[r2SCAN+rVV10] Ca₃Sb₂ (space group #164): average atomic basin volume of calcium from Bader analysis = 16.4 Å³, average atomic basin volume of antimony from Bader analysis = 58.8 Å³
[r²SCAN] V3Ru5 (space group Cmmm): average atomic basin volume of vanadium from Bader analysis = 9.1 Å³, average atomic basin volume of ruthenium from Bader analysis = 16.1 Å³
[r²SCAN] CuNiAsS₂ (space group #36): average atomic basin volume of copper from Bader analysis = 12.5 Å³, average atomic basin volume of nickel from Bader analysis = 10.7 Å³, average atomic basin volume of arsenic from Bader analysis = 17.3 Å³, average atomic basin volume of sulfur from Bader analysis = 19.7 Å³
[r²SCAN] La₂TiPd₃Ge₄ (space group #115): average atomic basin volume of lanthanum from Bader analysis = 21.9 Å³, average atomic basin volume of titanium from Bader analysis = 12.2 Å³, average atomic basin volume of palladium from Bader analysis = 21.0 Å³, average atomic basin volume of germanium from Bader analysis = 19.8 Å³
[r²SCAN] SrLa4ON4 (space group I4/m): average atomic basin volume of strontium from Bader analysis = 17.7 Å³, average atomic basin volume of lanthanum from Bader analysis = 20.0 Å³, average atomic basin volume of oxygen from Bader analysis = 16.2 Å³, average atomic basin volume of nitrogen from Bader analysis = 17.6 Å³
[r2SCAN+rVV10] ScI2Cl (space group C2/m): average atomic basin volume of scandium from Bader analysis = 10.7 Å³, average atomic basin volume of iodine from Bader analysis = 47.4 Å³, average atomic basin volume of chlorine from Bader analysis = 32.6 Å³
[r²SCAN] ZnSnTeO₆ (space group #163): average atomic basin volume of zinc from Bader analysis = 9.6 Å³, average atomic basin volume of tin from Bader analysis = 9.9 Å³, average atomic basin volume of tellurium from Bader analysis = 8.5 Å³, average atomic basin volume of oxygen from Bader analysis = 12.8 Å³
[r²SCAN] Ti₂Ir₃Al₂ (space group #166): average atomic basin volume of titanium from Bader analysis = 9.9 Å³, average atomic basin volume of iridium from Bader analysis = 26.1 Å³, average atomic basin volume of aluminum from Bader analysis = 5.3 Å³
[r²SCAN] La₂HfZrPt₂ (space group #72): average atomic basin volume of lanthanum from Bader analysis = 26.3 Å³, average atomic basin volume of hafnium from Bader analysis = 15.6 Å³, average atomic basin volume of zirconium from Bader analysis = 15.6 Å³, average atomic basin volume of platinum from Bader analysis = 35.1 Å³
[r²SCAN] La₆NbO₁₂ (space group #148): average atomic basin volume of lanthanum from Bader analysis = 18.7 Å³, average atomic basin volume of niobium from Bader analysis = 9.4 Å³, average atomic basin volume of oxygen from Bader analysis = 15.3 Å³
[r²SCAN] ScMo₆S₈ (space group #148): average atomic basin volume of scandium from Bader analysis = 11.9 Å³, average atomic basin volume of molybdenum from Bader analysis = 13.1 Å³, average atomic basin volume of sulfur from Bader analysis = 22.0 Å³
[r²SCAN] Na5HgF8 (space group I-4): average atomic basin volume of sodium from Bader analysis = 7.8 Å³, average atomic basin volume of mercury from Bader analysis = 14.9 Å³, average atomic basin volume of fluorine from Bader analysis = 14.2 Å³
[r2SCAN+U] BaYCuCoO₅ (space group #99): average atomic basin volume of barium from Bader analysis = 21.9 Å³, average atomic basin volume of yttrium from Bader analysis = 11.9 Å³, average atomic basin volume of copper from Bader analysis = 9.8 Å³, average atomic basin volume of cobalt from Bader analysis = 8.6 Å³, average atomic basin volume of oxygen from Bader analysis = 12.4 Å³
[r²SCAN] Sc₄Bi₂O (space group #139): average atomic basin volume of scandium from Bader analysis = 13.1 Å³, average atomic basin volume of bismuth from Bader analysis = 41.0 Å³, average atomic basin volume of oxygen from Bader analysis = 13.4 Å³
[r²SCAN] CaLa₂YFe (space group #123): average atomic basin volume of calcium from Bader analysis = 23.1 Å³, average atomic basin volume of lanthanum from Bader analysis = 36.1 Å³, average atomic basin volume of yttrium from Bader analysis = 36.9 Å³, average atomic basin volume of iron from Bader analysis = 34.2 Å³
[r2SCAN+rVV10] NaCuIn₂Te₄ (space group #82): average atomic basin volume of sodium from Bader analysis = 10.3 Å³, average atomic basin volume of copper from Bader analysis = 17.7 Å³, average atomic basin volume of indium from Bader analysis = 25.4 Å³, average atomic basin volume of tellurium from Bader analysis = 47.1 Å³
[r²SCAN] ordered Pt₃Sn₀.₅Ge₀.₅ (space group #123): average atomic basin volume of platinum from Bader analysis = 16.8 Å³, average atomic basin volume of tin from Bader analysis = 13.4 Å³, average atomic basin volume of germanium from Bader analysis = 12.0 Å³
[r²SCAN] Fe₂Zn₃ (space group #139): average atomic basin volume of iron from Bader analysis = 12.4 Å³, average atomic basin volume of zinc from Bader analysis = 13.1 Å³
[r2SCAN+rVV10] Cs₃RbF (space group #14): average atomic basin volume of cesium from Bader analysis = 74.9 Å³, average atomic basin volume of rubidium from Bader analysis = 165.1 Å³, average atomic basin volume of fluorine from Bader analysis = 21.5 Å³
[r2SCAN+rVV10] LiAgRuBr6 (space group P-31c): average atomic basin volume of lithium from Bader analysis = 3.6 Å³, average atomic basin volume of silver from Bader analysis = 19.3 Å³, average atomic basin volume of ruthenium from Bader analysis = 14.2 Å³, average atomic basin volume of bromine from Bader analysis = 31.1 Å³
[r2SCAN+rVV10] Rb₂HfBr₂F₄ (space group #139): average atomic basin volume of rubidium from Bader analysis = 27.5 Å³, average atomic basin volume of hafnium from Bader analysis = 10.6 Å³, average atomic basin volume of bromine from Bader analysis = 44.4 Å³, average atomic basin volume of fluorine from Bader analysis = 17.8 Å³
[r2SCAN+rVV10] Hg2Tl6SeS2 (space group C2/m): average atomic basin volume of mercury from Bader analysis = 32.0 Å³, average atomic basin volume of thallium from Bader analysis = 31.2 Å³, average atomic basin volume of selenium from Bader analysis = 32.0 Å³, average atomic basin volume of sulfur from Bader analysis = 27.5 Å³
[r²SCAN] Y₃Ag₂Ga₉ (space group #71): average atomic basin volume of yttrium from Bader analysis = 16.5 Å³, average atomic basin volume of silver from Bader analysis = 20.4 Å³, average atomic basin volume of gallium from Bader analysis = 19.3 Å³
[r²SCAN] Ba₆PtAgAu₂ (space group #146): average atomic basin volume of barium from Bader analysis = 39.6 Å³, average atomic basin volume of platinum from Bader analysis = 47.2 Å³, average atomic basin volume of silver from Bader analysis = 50.5 Å³, average atomic basin volume of gold from Bader analysis = 49.8 Å³